Crystal & System & Functional & Remark & Transition level ε(2+/0) measured from the VBM [eV] & Transition level ε(2+/0) measured down from the CBM [eV] \\
\hline
Ga1 P1 & V_{P}–Te_{P} & HSE06 & Te_P–v_P can rearrange into a lower defect & 0.80 & 1.44 \\